Simulation summary

We ran DFT (r2SCAN) on an O atom (bonded to 3 Ga and 1 Zn; to 1 In, 2 Ga and 1 Zn without the defect; 3.84 Å from the defect) at an O vacancy (charge +2; the missing O was bonded to 1 Ga and 2 Zn; nearest metals Zn at 1.9 Å, Zn at 2.0 Å, Ga at 2.2 Å, Zn at 3.3 Å and Ga at 3.5 Å) in a-InGaZnO$_{4}$ (low density, 5.24 g/cc) (remark: not checked against measurements; a learned potential made the glass; without the cell's charged background, about 0.2 eV higher per unit of positive charge; with the core hole its sign may differ) and found that its initial-state O 1s core-level shift (CLS) from the mean O binding energy in the defect-free film is 0.34 eV and its initial-state contribution to the O 1s binding energy shift, referenced to the same atom with no defect present is 0.83 eV.